| formula | symmetry | system | method | result |
|---|---|---|---|---|
| Ir2Si | Pnma | Fe substituting for Si, 1 in 8 | r2SCAN | substitution energy E_sub 1.47 eV |
| (001)-oriented UPO₄Cl surface | Cmcm | t_film = 7.0 Å | MS-PBEl | net magnetic moment μ 0.29 μB per atom |